CaScCu2Ge2 [P-3m1], Ga_Ge defect, Ga doping level: 12.5%
functional: HSE06
density of states within about 0.4 eV of the Fermi level: 0.276 states/eV per atom

In4NPAs2 [Pmm2], Si_P defect, 1 out of 4
functional: LDA
remark: doubtful: it includes the strain energy of another functional's geometry
substitution energy: 1.50 eV

ScTeSe [Cmcm]
functional: LDA
remark: doubtful: it includes the strain energy of another functional's geometry
energy of formation: -1.22 eV per atom

Ta6CoSn2 [P31m], neutral Ta_Sn defect, 27-atom supercell, referenced to the pure elements
functional: r²SCAN+SOC
remark: doubtful: it includes the strain energy of another functional's geometry
defect formation energy: 1.25 eV